Simulation summary

PBEsol run on Rb2ZrClI3Br2 in Cm (remark: doubtful: the cell and its end members may not have kept one structure) finished: energy of mixing from Rb2ZrClBr5 and Rb2ZrClI5 in the I4mm structure = -5.346 meV/atom